Cd2Zn2Se3Te (space group C2) (+1% biaxial strain in the (001) plane, other dimensions held) was studied in HSE06 hybrid DFT, where its calculated lowest direct bandgap equals 1.625 eV, its orientationally averaged effective hole mass (harmonic average) equals 0.268 m_0, its elastic strain energy equals 1.559 meV per atom and its half-trace of the in-plane stress tensor (compression negative) equals 1.134 GPa.

Bi1 Ga1 (space group Pm-3m, No. 221) was studied in RPA@r²SCAN, where its ΔEf equals 0.17 eV per atom.

Within r²SCAN+rVV10, hexagonal SrNiO3 (pressurized to 9 GPa) is found to have an orientationally averaged effective hole mass (harmonic average) of 3.395 m_0.

Al1 Co2 Ni1 (space group Fm-3m, No. 225) (-1.6% uniaxial deformation along [111]) was studied in PET-OMat-S (machine-learned potential), where its elastic strain energy equals 3.430 meV per atom and its axial stress under uniaxial loading (tensile positive) equals -6.210 GPa.